r2SCAN+D3(BJ)-ATM+SOC gives a Ga substitutional on Ge in cubic Lu2Ge2O7 (1 out of 8) a ΔE_sub of 1.7 eV.
MACE-MPA-0 (machine-learned potential) predicts that a Co substitutional on Pd (site 1 of 2) in TiAl3-type Pd3In [I4/mmm, no. 139] (1 out of 24) has a ΔE_sub of 1.0 eV.
PET-OMat-S (machine-learned potential) predicts that a Bi substitutional on Ge (5-fold site) in BaPtGe3 [I4mm, no. 107] (1 out of 15) has a ΔE_sub of 0.4 eV.
PET-OMAD-S (machine-learned potential) predicts that a Pb substitutional on Sn (site 3 of 5) in ordered Sn0.875Ge0.125O [P4mm, no. 99] (1 out of 14) (remark: doubtful: it includes the strain energy of another functional's geometry) has a ΔE_sub of 0.4 eV.
r2SCAN gives Cl substituting for Se (site 2 of 3) in Cd2Zn4S3Se3 [Pm] (1 in 6) a ΔE_sub of 1.0 eV.
SevenNet-l3i5 (machine-learned potential) predicts that Ga substituting for B in Sr2Pt6BSb [R-3m] (1 in 4) has a ΔE_sub of -0.9 eV.
PBEsol predicts that a Co substitutional on Sn in NiAs-type PtSn (1 out of 16) has a ΔE_sub of 2.6 eV.
HSE06 gives a S substitutional on Ge in zincblende Si0.5Ge0.5 (1 out of 27) (remark: doubtful: it includes the strain energy of another functional's geometry) a ΔE_sub of 1.6 eV.
PBEsol predicts that a Pd substitutional on Ta in Ta2Si [I4/mcm, no. 140] (1 out of 16) has a ΔE_sub of 0.6 eV.
PBEsol predicts that a Ga substitutional on Co in CoAl11 [P-3m1, no. 164] (1 out of 4) (remark: doubtful) has a ΔE_sub of 1.0 eV.
PET-MAD-S 1.6 (machine-learned potential) predicts that a Zn substitutional on Pt in Pt6Pd2B [Fm-3m, no. 225] (1 out of 24) has a ΔE_sub of -0.9 eV.
SevenNet-l3i5 (machine-learned potential) predicts that Ga substituting for Ge in K3GeSe3 [C2/m] (1 in 4) has a ΔE_sub of -0.3 eV.
PBEsol gives a Sb substitutional on Sn (site 1 of 4) in ordered Sn0.5Ge0.5 [R3m, no. 160] (1 out of 16) a ΔE_sub of 0.5 eV.
OFR2 predicts that a Rh substitutional on Co (site 1 of 2) in Sc4FeCo3 [I4/mmm, no. 139] (1 out of 12) (remark: doubtful: it includes the strain energy of another functional's geometry) has a ΔE_sub of -1.2 eV.
rev-vdW-DF2 gives a Cl substitutional on Se (site 1 of 4) in TaWS2Se2 [Pm, no. 6] (1 out of 8) a ΔE_sub of 0.2 eV.
r2SCAN predicts that a Ba substitutional on Sr in Sr6TiO8 [Fm-3m, no. 225] (1 out of 12) has a ΔE_sub of 0.7 eV.